With DFT (r2SCAN), we obtain for Fr2AsCl5 in I4mm a lowest zone-center optical phonon frequency (negative if imaginary) of 29.72 cm^-1, a relative permittivity ε_r (electronic contribution, averaged over directions) of 2.777, an orientationally averaged refractive index in the long-wavelength limit of 1.666 and an optical anisotropy Δn (n_e − n_o) of -0.121.

With r²SCANh, we obtain for trigonal scandium indium lead iodide ScInPbI6 in P312 a volume of 44.3 Å³ per atom.

Calculations on rhombohedral RbCO3 in R-3c ((11-20)-plane biaxial strain: -3.6%, cell clamped out of plane) with hybrid DFT (HSE06) (remark: doubtful: the average over energy may be far from the value at the Fermi level itself, and can even change the other way) yield a density of states N(E) averaged over approximately E_F ± 0.2 eV of 1.066 states/eV per atom.

Calculations on Pb3SnO6 in R-3 with DFT (PBEsol) yield a unit cell dimension a of 5.936 Å, a unit-cell edge length c of 14.17 Å, a calculated density of 9.632 g cm⁻³ and an average nearest-neighbor distance ⟨d_NN⟩ of 2.179 Å.